* HfZrO4 in Pc, Al on Zr's site next to W on Hf's site, polar orthorhombic phase, Hf and Zr in alternate (001) planes, charge -3, spin 1, about C1 symmetry, nucleus: W with 6 O at 2.09 to 2.26 Å and 1 Zr at 2.77 Å, part of the defect and with the most spin: hybrid DFT (HSE06) (remark: transition-metal guests' couplings missed their lab check; much of the isotropic part may be the PAW potential's error; the PAW potential made test molecules' isotropic parts too large; the orbital term is left out, and may be large; the isotropic part lacks core polarization; in a test radical the isotropic part was over 25% off the all-electron value) ¹⁸³W hyperfine tensor principal value of smallest magnitude -161 MHz, principal ¹⁸³W hyperfine coupling constant (second largest in magnitude) -176 MHz, largest-magnitude ¹⁸³W HFC principal component -185 MHz